First-principles data

V in Fd-3m, #227, (001) facet, 6.3 Å thick film / MEAM (force field) / E_surf 2.54 J/m2 [expt.: V (bcc, Im-3m): mean surface energy 2.5 J/m²]
Rh6NiAl5 in Cmmm, #65, (010) facet, 6.3 Å thick film / GGA-PBEsol / density of states N(E) averaged over approximately EF ± 0.2 eV 0.769 states/eV per atom / spin polarisation in the vicinity of the Fermi level -22.42 % / maximum site-projected spin moment 0.635 μ_B
CuIn3As2Te2 in P-4m2, #115 / HISS / computed largest spacing between adjacent energy levels near the Fermi level 0.904 eV / computed electronic gap between occupied and empty levels 0.904 eV
MgLaNO in Pca21, #29, (100) facet, 11.4 Å thick film / AM05 / electron affinity (EA) 1.65 eV
Cu3AsSe4 in I-42m, Br substituting for Se, 1 in 16 / r2SCAN meta-GGA / a 5.555 Å / lattice constant c 11.22 Å / mean dopant–neighbour distance over the 4 closest atoms 2.647 Å / ΔV/V (per-atom volumes) 0.994 %
Ca2In4O7N in Cm, #8, two dopants in close proximity / PBE0 / computed electronic gap between occupied and empty levels 2.183 eV
Pt3In4 in R-3m, #166, neutral In on the Pt site (next to 6 In and 2 Pt), periodic cell with 28 atoms / r²SCAN+SOC / density of states N(E) averaged over approximately EF ± 0.4 eV 0.394 states/eV per atom
Hf3ZrS7Se in P3m1, #156, neutral missing S atom (site 3 of 7), periodic cell with 36 atoms / r²SCAN+D3(BJ) (remark: doubtful: the moment doesn't fit the electron count, so bands are partly filled on this k-mesh) / computed largest spacing between adjacent energy levels near the Fermi level 0.417 eV / computed electronic gap between occupied and empty levels 0.000 eV